Computed values

Crystal	Symmetry	Case	Method	Remark	¹⁷O quadrupolar coupling constant C_Q [MHz]	net spin within the atom's Voronoi cell [electrons]
m-ZrO₂	-	Sr replacing Zr paired with an O monovacancy, charge +1, spin 1/2, on the O site with 3 Zr at a mean 2.09 Å, about C1 symmetry, nucleus: O with 3 Zr at 2.17 to 2.34 Å and 1 O at 2.24 Å, with the most spin	r2SCAN on HSE06 geometries	this charge is never the stable one	-11.6	0.670
alpha-Al2O3	R-3c	F on O's site next to Mg on Al's site, charge -1, spin 1/2, about C1 symmetry, nucleus: O with 4 Al at 1.85 to 2.02 Å, 2.02 Å from the atom with the most spin	r2SCAN on HSE06 geometries	this charge is never the stable one	2.33	0.046
o-HfO₂	Pca2₁	Sc replacing Hf, charge +1, spin 1, about C1 symmetry, nucleus: O with 3 Hf at 2.02 to 2.22 Å, 2.57 Å from the atom with the most spin	r2SCAN on HSE06 geometries	a lower, rearranged state exists; the electron may be partly the host's own	1.98	0.107
ordered Hf₀.₅Zr₀.₅O₂	Pc	La replacing Hf paired with Ta replacing Hf, polar orthorhombic phase, Hf and Zr in alternate (001) planes, charge +1, spin 1/2, about C1 symmetry, nucleus: O with 1 O at 2.08 Å, 2 Hf at 2.21 to 2.25 Å and 2 Zr at 2.22 to 2.33 Å, 2.08 Å from the atom with the most spin	r2SCAN on HSE06 geometries	a lower, rearranged state exists	-5.86	0.384